According to HSE06, W4NbMo3 [Cm] has a calculated VBM–CBM gap of 0.00 eV.
According to HSE06, scheelite strontium tungstate has a calculated VBM–CBM gap of 6.07 eV.